We ran r2SCAN meta-GGA on Sn₃Sc₂Br₁₂ in P2₁/m and found that its theoretical density is 3.96 g/cm³, its E_compound − E_competing phases is 27 meV per atom and its atomization energy per atom is 3.33 eV per atom. When Au₄Pt₁₂Pd₄Nb₇ in Cm is calculated with r2SCAN meta-GGA, the theoretical density is 16.20 g/cm³, the E_compound − E_competing phases is 36 meV per atom, the atomization energy per atom is 5.88 eV per atom and the Fermi-level density of states is 0.55 per eV per atom. When ZrAc₂CaTe₆ in P2₁/c is calculated with r²SCAN+rVV10, the theoretical density is 6.46 g/cm³, the E_compound − E_competing phases is 37 meV per atom and the atomization energy per atom is 4.72 eV per atom. When In₂Se₃ in R3m is calculated with r²SCAN+rVV10, the theoretical density is 5.68 g/cm³ and the atomization energy per atom is 3.36 eV per atom. Experimentally, In2Se3 (phase not stated) has a density of 5.67 g/cm³ (300 K) and a cohesive energy of 3.05 eV per atom (heats of formation). When Ru₂Sr₇O₁₂ in Pbam is calculated with r2SCAN meta-GGA, the theoretical density is 5.33 g/cm³ and the atomization energy per atom is 5.30 eV per atom. When Ag7(SeO4)4 in C2 is calculated with r2SCAN meta-GGA, the theoretical density is 5.48 g/cm³, the E_compound − E_competing phases is 8 meV per atom, the atomization energy per atom is 3.32 eV per atom and the Fermi-level density of states is 0.35 per eV per atom. We ran r2SCAN meta-GGA on epsilon-ZrH2 in I4/mmm and found that its theoretical density is 5.64 g/cm³, its E_compound − E_competing phases is -58 meV per atom, its atomization energy per atom is 4.09 eV per atom and its Fermi-level density of states is 0.18 per eV per atom. In the lab, it shows a density of 5.6 g/cm³ (298 K) and a cohesive energy of 4.19 eV per atom. When NbGa2Al in I-4m2 is calculated with r2SCAN meta-GGA, the theoretical density is 6.87 g/cm³, the E_compound − E_competing phases is -16 meV per atom, the atomization energy per atom is 4.35 eV per atom and the Fermi-level density of states is 0.12 per eV per atom.